clean ruthenium (0001) surface, tris(acetylacetonato)ruthenium adsorbed on a full inhibitor layer of acetic acid (bound by AcOH → C2H3O2* + ½ H2; 7.6 per nm²), less one molecule per cell,, 1.57 nm² cell; r2SCAN+rVV10; minimum interatomic distance between H of the adsorbed molecule and Ru of the substrate surface 2.71 Å; height of the precursor's Ru relative to the undisturbed layer's topmost non-H atom 3.2 Å; net molecular charge in the adsorbed state (Bader partitioning) -0.15 e
amorphous HfO2 with a surface F density of 6.7 nm⁻², reaction F* + MoOCl4 → Cl* + MoOFCl3, 1.19 nm² cell; HSE06-D3(BJ)//r2SCAN+rVV10 (remark: r2SCAN+rVV10 missed its lab check on barriers; one patch of a glass that a learned potential made; the slab has a lower form); surface reaction barrier starting from the adsorbed state 1.27 eV; apparent barrier (transition state vs. separated reactants) -0.52 eV
amorphous SiO2 surface with an OH density of 4.1 nm⁻², reaction C10H23Si* + H2O → C10H24OSi + H* at a full inhibitor layer of (dimethylamino)dimethyl(octyl)silane (bound by SiMe2(nOct)(NMe2) + H* → SiC10H23* + C2H7N; 2.8 per nm²), 1.45 nm² cell; ωB97M-V//r2SCAN+rVV10 (remark: r2SCAN+rVV10 missed its lab check on layers' densities and losses; one patch of a glass that a learned potential made; the reference surface relaxed to a lower form; the slab has a lower form); surface reaction barrier starting from the adsorbed state 1.24 eV; apparent barrier (transition state vs. separated reactants) 0.85 eV; ΔE, separated reactants → adsorbed products -0.17 eV; net reaction energy with reactants and products at infinite separation 1.28 eV; ΔE_des (gaseous product) 1.45 eV
bare (100) face of TiN, tricarbonyl(trimethylenemethane)ruthenium adsorbed on a full inhibitor layer of pinacolborane (bound by HBpin → HBpin*; 2.2 per nm²), less one molecule per cell,, 1.78 nm² cell, gas at 10 Pa; transition-state theory on rev-vdW-DF2//r2SCAN+rVV10 (remark: not checked against measurements; its electronic state is in doubt; the inhibitors move aside, over an unknown barrier; with estimated vibrations); log10 of the equilibrium fractional coverage by the intact molecule at 250 °C, ignoring reactions -5.5
clean tungsten (110) surface, reaction WOCl4 → WOCl4* (between the inhibitors) at a full inhibitor layer of butanethiol (bound by BuSH → C4H9S* + ½ H2; 6.1 per nm²), less one molecule per cell,, 1.48 nm² cell; r2SCAN+rVV10 (remark: not checked against measurements; the inhibitors move aside, over an unknown barrier; the reference layer relaxed to a lower form); ΔE, separated reactants → adsorbed products -3.04 eV